Simulation summary

* Cd3Mg2Se4Te in R3m: HSE06 hybrid DFT ΔEf -1.0 eV atom⁻¹
* intermetallic Sr2Ga2Bi in #65, +3% (001) biaxial strain: HSE06 hybrid DFT average volume per atom 30 Å³/atom
* LaNi2O4 (lanthanum nickel oxide) in #88: r2SCAN meta-GGA C13 126.0 GPa, C33 398.2 GPa, C44 46.56 GPa, maximum atom-resolved spin moment 0.490 Bohr magnetons, Poisson's ratio νH in the Hill approximation 0.369, longitudinal acoustic velocity (polycrystalline average) 5.978 km s⁻¹
* La2Ta2C3 (lanthanum tantalum carbide) in #12: r2SCAN meta-GGA mean density of states in a window of roughly ±0.2 eV centred on EF 0.586 states/eV per atom
* EuGe2-type barium disilicide, -0.75% (11-20) biaxial strain: r2SCAN meta-GGA mean density of states in a window of roughly ±0.2 eV centred on EF 0.296 states/eV per atom, average vF 5.784 10⁵ m/s, strain energy 1.074 meV atom⁻¹, avg. in-plane stress (+ = tension) -0.854 GPa
* Rb2NaZnF6 (rubidium sodium zinc fluoride) in #225: DFT (PBEsol) computed energy band gap 0.0 eV
* nickel monoaluminide in #59: optB88-vdW mean density of states in a window of roughly ±0.4 eV centred on EF 0.446 states/eV per atom
* intermetallic Co6Sn5Al in #65, spin polarization neglected: r2SCAN meta-GGA mean density of states in a window of roughly ±0.4 eV centred on EF 0.903 states/eV per atom, energy relative to the ferromagnetically initialized state 218.8 meV per Co atom
* åkermanite (dicalcium magnesium disilicate): SCAN onset energy of strong light absorption (abs. coeff. 10/μm) 6.461 eV, power reflection coefficient at 589 nm 6.498 %, real part of the complex refractive index at 589 nm 1.684, extinction coefficient at 589 nm 0.000, real part of the complex refractive index at 193 nm 2.019, extinction coefficient at 193 nm 0.142; vs experiment: refractive index = 1.633 (akermanite, single crystal, at 589 nm, single listed index)
* CdAl2HfO6 (cadmium aluminum hafnium oxide) in #187: DFT (PBEsol) power reflection coefficient at 589 nm 9.933 %, real part of the complex refractive index at 589 nm 1.890, extinction coefficient at 589 nm 0.203, real part of the complex refractive index at 193 nm 2.028, extinction coefficient at 193 nm 0.842
* Fe3MnNi8 in C2/m: DFT (PBEsol) net magnetic moment μ 1.3 Bohr magnetons per atom
* CsPbGeO3F in P-6m2: WC ΔEf -1.5 eV atom⁻¹
* gamma-Ba4Ta2O9 in #176, P = 12 GPa: HSE06 hybrid DFT computed minimum direct band gap 5.362 eV
* intermetallic YScSn6 in #123: PET-MAD-S 1.6 (machine-learned potential) average volume per atom 25 Å³/atom
* Au3NO3Se in R3c: DFT (PBEsol) (remark: doubtful) computed energy band gap 0.3 eV
* HfTi3Ge4 (hafnium titanium germanide) in #47: SCAN mean density of states in a window of roughly ±0.2 eV centred on EF 0.446 states/eV per atom
* InYAl2N4 (indium yttrium aluminum nitride) in #156, -1.5% (0001) biaxial strain: DFT (PBEsol) strain energy 4.882 meV atom⁻¹, avg. in-plane stress (+ = tension) -3.848 GPa
* Cd2Pb3SnS6 in P3m1: DFT (PBEsol) orientationally averaged effective hole mass (harmonic average) 0.236 m_0
* C29H23OP in #9, P = 2 GPa: HSE06+D3(BJ) (remark: doubtful: the cell isn't fully relaxed) computed minimum direct band gap 4.468 eV
* 27H-silicon carbide in #156, uniaxial strain ∥ [11-20]: +1%: r2SCAN meta-GGA strain energy 1.572 meV atom⁻¹, uniaxial stress σ (positive in tension) 4.847 GPa
* Ba3NbFe2S9 (barium niobium iron sulfide) in #164: DFT (PBEsol) net magnetic moment μ 0.4 Bohr magnetons per atom
* Rb2Au2SeS5 in #5: TPSS (remark: doubtful) orientationally averaged effective hole mass (harmonic average) 1.725 m_0
* hafnium triselenide in #11, uniaxial strain ∥ [100]: +2%: r2SCAN meta-GGA computed minimum direct band gap 0.977 eV
* MoPt7 in P-6m2: EAM (force field) lowest zone-center optical phonon frequency (negative if imaginary) 59.24 cm⁻¹